Calculated properties

tetragonal (P42/nmc) Hf0.5Zr0.5O2 with Al on 12.5% of the cation sites and compensating vacancies on 3.12% of the O sites, clamped to the polar phase's (001) plane at +2% biaxial strain, in its own lowest orientation, one quasi-random Hf14Zr14Al4O62 cell
functional: r²SCAN+rVV10
remark: this method missed its lab check; the tetragonal cell is distorted, and is tetragonal only on average
energy relative to the monoclinic film: 34.2 meV per formula unit

polar orthorhombic (Pca21) ZrO2 with Al on 12.5% of the cation sites and compensating vacancies on 3.12% of the O sites, clamped to the polar phase's (001) plane at 0% biaxial strain, in its own lowest orientation, one quasi-random Zr28Al4O62 cell
functional: HSE06 on r²SCAN+rVV10 geometries
remark: not checked against measurements; the best-oriented polar phase is strongly distorted
energy relative to the monoclinic film: 33.8 meV per formula unit

tetragonal (P42/nmc) ZrO2 with Al on 6.25% of the cation sites and Ta on 6.25% of the cation sites, clamped to the polar phase's (001) plane at +2% biaxial strain, in its own lowest orientation, one quasi-random Zr28Al2Ta2O64 cell
functional: DFT (LDA)
remark: the same calculation in r2SCAN+rVV10 missed its lab check; the tetragonal cell is distorted, and is tetragonal only on average
energy relative to the monoclinic film: 69.0 meV per formula unit